Calculated properties

surface reaction CH2CHCH2O(ads) + O(ads) → CH2CHCHO(ads) + OH(ads) on Rh(111) / harmonic transition-state theory on rev-vdW-DF2 (remark: this method missed its lab check on barriers) / log10 of the forward rate coefficient in s⁻¹ per surface site at 200 °C, for unit coverages of the reactants: 2.4 / log10 of the forward rate coefficient in s⁻¹ per surface site at 300 °C, for unit coverages of the reactants: 4.3 / log10 of the forward rate coefficient in s⁻¹ per surface site at 400 °C, for unit coverages of the reactants: 5.6 / common logarithm of the rate constant of the back reaction in s⁻¹ per site, at 300 °C and unit coverages: 0.3
IrF6* dissociation to IrF5* + F* on CH3/Ir(111) with 5.8 CH3 species/nm², A = 1.03 nm² / harmonic transition-state theory on rev-vdW-DF2 (remark: this method missed its lab check on clean surfaces' barriers; the saddle has no imaginary mode on a rigid slab; may be too fast, as any rise to the separated fragments isn't counted) / decadic logarithm of the forward rate coefficient in s⁻¹ at 200 °C: 8.9 / decadic logarithm of the forward rate coefficient in s⁻¹ at 300 °C: 9.4 / decadic logarithm of the forward rate coefficient in s⁻¹ at 400 °C: 9.9 / log10 of the reactive sticking probability at 300 °C, assuming no blocking by the layer: 0.0